compound & system & method & remark & standard Gibbs energy change at 25 °C [kJ/mol] \\
\hline
aqueous conversion of [Ce(HPO4)(H2PO4)(H2O)4] (distorted pentagonal bipyramidal, doublet, ligand bound by 3 phosphoryl O, protonated at phosphoryl O ×3) to [Ce(HPO4)(H2PO4)(H2O)6] (dodecahedral, doublet, ligand bound by 2 phosphoryl O, protonated at phosphoryl O ×3) & balanced by liquid water; ligand, in any protonation state: phosphate & r²SCAN-D4/SMD//B3LYP-D4 with no outer waters & not checked against measurements; Ce's f orbital was held fixed, which can move it by several kJ/mol & 14.8 \\
aqueous conversion of [Ba(H2PO4)(H2O)8]⁺ (capped square antiprismatic, singlet, ligand bound by 1 phosphoryl O, protonated at phosphoryl O ×2) to [Ba(H2PO4)(H2O)6]⁺ (square antiprismatic, singlet, ligand bound by 1 phosphoryl O and 1 phosphoryl OH, protonated at coordinated phosphoryl O and phosphoryl O) & balanced by liquid water; ligand, in any protonation state: phosphate & ωB97M-V/SMD//B3LYP-D4 with no outer waters & not checked against measurements & -16.8 \\
the aqueous conversion of [Ce(C2O4)2(OH)(H2O)2]²⁻ (distorted capped trigonal prismatic, doublet, ligand bound by 4 carboxyl O) to [Ce(C2O4)2(OH)(H2O)]²⁻ (trigonal prismatic, doublet, ligand bound by 4 carboxyl O) & balanced by liquid water; ligand, in any protonation state: oxalate & LC-ωPBE-D3(BJ)/SMD//B3LYP-D4 with no outer waters & not checked against measurements & -12.3 \\
aqueous conversion of [Co(CH2N5)(CH3N5)(OH)(H2O)3]⁺ (octahedral, singlet, ligand bound by 2 ring N, protonated at ring N) to [Co(CH2N5)2(H2O)4]⁺ (octahedral, quintet, ligand bound by 2 ring N) & balanced by liquid water; ligand, in any protonation state: 5-aminotetrazolate & PBE0-D3(BJ)/SMD//B3LYP-D4 with no outer waters & not checked against measurements & -21.1 \\
aqueous conversion of [Zr(C4H3O6)(OH)2(H2O)2]⁻ (capped trigonal prismatic, singlet, ligand bound by 1 alcohol O, 1 alcohol OH and 1 carboxyl O, protonated at coordinated alcohol O) to [Zr(C4H3O6)(OH)2(H2O)]⁻ (octahedral, singlet, ligand bound by 1 alcohol O and 2 carboxyl O, protonated at alcohol O) & balanced by liquid water; ligand, in any protonation state: L-tartrate & ωB97M-V/SMD//B3LYP-D4 with 12 explicit outer waters and a learned potential's vibrations & not checked against measurements; unsure by about 10 kJ/mol & 36.0 \\
aqueous conversion of [Ru(H2PO4)(OH)3(H2O)2] (octahedral, triplet, ligand bound by 1 phosphoryl O, protonated at phosphoryl O ×2) to [Ru(H2PO4)(OH)3(H2O)2] (octahedral, singlet, ligand bound by 1 phosphoryl O, protonated at phosphoryl O ×2) & ligand, in any protonation state: phosphate & PBE0-D3(BJ)/SMD//B3LYP-D4 with no outer waters & not checked against measurements & 36.9 \\
aqueous conversion of [B(C6H5O7)(OH)]⁻ (tetrahedral, singlet, ligand bound by 1 alcohol O and 2 carboxyl O, protonated at carboxyl O) to [B(C6H6O7)(OH)2]⁻ (tetrahedral, singlet, ligand bound by 1 alcohol O and 1 carboxyl O, protonated at carboxyl O ×2) & balanced by liquid water; ligand, in any protonation state: citrate & LC-ωPBE-D3(BJ)/SMD//B3LYP-D4 with no outer waters & not checked against measurements & 32.5 \\
aqueous conversion of [In(C6H5N3)2(H2O)4]³⁺ (octahedral, singlet, ligand bound by 2 ring N, protonated at ring N ×2) to [In(C6H5N3)2(H2O)5]³⁺ (pentagonal bipyramidal, singlet, ligand bound by 2 ring N, protonated at ring N ×2) & balanced by liquid water; ligand, in any protonation state: benzotriazole & r²SCAN-D4/SMD//B3LYP-D4 with no outer waters & not checked against measurements & 16.7 \\
aqueous conversion of [Zr(HPO4)(OH)(H2O)4]⁺ (pentagonal bipyramidal, singlet, ligand bound by 2 phosphoryl O, protonated at phosphoryl O) to [Zr(HPO4)(OH)(H2O)5]⁺ (dodecahedral, singlet, ligand bound by 2 phosphoryl O, protonated at phosphoryl O) & balanced by liquid water; ligand, in any protonation state: phosphate & ωB97M-V/SMD//B3LYP-D4 with no outer waters & not checked against measurements & 18.0 \\
aqueous conversion of [ReO3(C4H5O6)(H2O)] (distorted octahedral, singlet, ligand bound by 1 alcohol O and 1 carboxyl O, protonated at alcohol O and carboxyl O ×2) to [ReO3(C4H5O6)] (trigonal bipyramidal, singlet, ligand bound by 1 alcohol O and 1 alcohol OH, protonated at carboxyl O ×2 and coordinated alcohol O) & balanced by liquid water; ligand, in any protonation state: L-tartrate & LC-ωPBE-D3(BJ)/SMD//B3LYP-D4 with no outer waters & not checked against measurements & -10.3 \\
aqueous conversion of [Sc(C2H4NO2)2(H2O)3]⁺ (capped octahedral, singlet, ligand bound by 2 amine N and 2 carboxyl O) to [Sc(C2H4NO2)(C2H5NO2)(OH)(H2O)2]⁺ (pentagonal bipyramidal, singlet, ligand bound by 1 amine N and 3 carboxyl O, protonated at amine N) & balanced by liquid water; ligand, in any protonation state: glycinate & ωB97M-V/SMD//B3LYP-D4 with no outer waters & not checked against measurements & 1.4 \\
aqueous conversion of [TiO(C2H4O2)2(H2O)3]²⁺ (octahedral, singlet, ligand bound by 2 carboxyl O, protonated at carboxyl O ×2) to [TiO(C2H4O2)2(H2O)4]²⁺ (pentagonal bipyramidal, singlet, ligand bound by 2 carboxyl O, protonated at carboxyl O ×2) & balanced by liquid water; ligand, in any protonation state: acetate & ωB97M-V/SMD//B3LYP-D4 with 12 explicit outer waters and a learned potential's vibrations & not checked against measurements; unsure by about 10 kJ/mol & 24.0 \\
the aqueous conversion of [Zr(C6H12NO3)(OH)(H2O)] (distorted octahedral, singlet, ligand bound by 3 alcohol O and 1 amine N) to [Zr(C6H12NO3)(OH)] (trigonal bipyramidal, singlet, ligand bound by 3 alcohol O and 1 amine N) & balanced by liquid water; ligand, in any protonation state: triethanolamine & ωB97M-V/SMD//B3LYP-D4 with no outer waters & not checked against measurements & -3.7 \\
aqueous conversion of [NbO(C2H3O2)(OH)2(H2O)2] (distorted octahedral, singlet, ligand bound by 1 carboxyl O) to [NbO(C2H3O2)(OH)2] (square pyramidal, singlet, ligand bound by 2 carboxyl O) & balanced by liquid water; ligand, in any protonation state: acetate & r²SCAN-D4/SMD//B3LYP-D4 with no outer waters & not checked against measurements & 11.1 \\
aqueous conversion of [Hg(C2H4NO2)(OH)] (T-shaped, singlet, ligand bound by 1 amine N and 1 carboxyl O) to [Hg(C2H4NO2)(OH)(H2O)] (seesaw, singlet, ligand bound by 1 amine N and 1 carboxyl O) & balanced by liquid water; ligand, in any protonation state: glycinate & ωB97M-V/SMD//B3LYP-D4 with 12 explicit outer waters and a learned potential's vibrations & not checked against measurements; unsure by about 10 kJ/mol & 4.0 \\
aqueous conversion of [Cu(C6H5N3)2(H2O)4]²⁺ (octahedral, doublet, ligand bound by 2 ring N, protonated at ring N ×2) to [Cu(C6H5N3)2(H2O)3]²⁺ (square pyramidal, doublet, ligand bound by 2 ring N, protonated at ring N ×2) & balanced by liquid water; ligand, in any protonation state: benzotriazole & ωB97M-V/SMD//B3LYP-D4 with 12 explicit outer waters and a learned potential's vibrations & not checked against measurements; unsure by about 10 kJ/mol & 7.0 \\
aqueous conversion of [Ce(C6H12NO4)(H2O)4]²⁺ (distorted dodecahedral, doublet, ligand bound by 2 alcohol OH, 1 amine N and 1 carboxyl O, protonated at coordinated alcohol O ×2) to [Ce(C6H12NO4)(H2O)5]²⁺ (capped square antiprismatic, doublet, ligand bound by 2 alcohol OH, 1 amine N and 1 carboxyl O, protonated at coordinated alcohol O ×2) & balanced by liquid water; ligand, in any protonation state: bicinate & PBE0-D3(BJ)/SMD//B3LYP-D4 with no outer waters & not checked against measurements & 4.8 \\
aqueous conversion of [Pb(C2HO4)(H2O)2]⁺ (distorted seesaw, singlet, ligand bound by 2 carboxyl O, protonated at carboxyl O) to [Pb(C2HO4)(H2O)3]⁺ (square pyramidal, singlet, ligand bound by 2 carboxyl O, protonated at carboxyl O) & balanced by liquid water; ligand, in any protonation state: oxalate & r²SCAN-D4/SMD//B3LYP-D4 with no outer waters & not checked against measurements & 11.2 \\
the aqueous conversion of [Cd(C2H4NO2)(OH)(H2O)4] (octahedral, singlet, ligand bound by 1 amine N) to [Cd(C2H4NO2)(OH)(H2O)] (tetrahedral, singlet, ligand bound by 1 amine N and 1 carboxyl O) & balanced by liquid water; ligand, in any protonation state: glycinate & ωB97M-V/SMD//B3LYP-D4 with no outer waters & not checked against measurements & -27.3 \\